Simulation summary

We ran SevenNet-0 (machine-learned potential) on AuCoSi2 (Pmn2_1) (remark: doubtful: it relaxed to a cell whose proportions differ from the given one's by over 8%; without LO-TO splitting) and found that its highest-frequency Γ mode without LO–TO splitting is 345 1/cm.